Simulation summary

Sr2MgAlIn2 (space group Cm, #8) | r²SCAN | mean distance from In to its 10 nearest neighbours 3.335 Å | mean distance from Al to its 10 nearest neighbours 3.299 Å